Computed values

Q: What does rev-vdW-DF2 give for the band of the torsion of OH bonded to Si (one mode per cell) at the reacting site after the step Hf-O-H* + TiCl4 → Hf-O-TiCl3* + HCl (earlier: HfCl4 binds at O-H and loses Cl as HCl, then H2O replaces the grafted group's Cl with OH, releasing HCl (three times)) on hydroxylated α-cristobalite SiO2(101) (single silanols, 4.9 OH/nm²) (cell area 1.6 nm²) (remark: such values missed their lab check in r2SCAN+rVV10; the product may have lower forms; less sure, as it couples to atoms that were held)?
A: The harmonic frequency ω is 513 cm-1.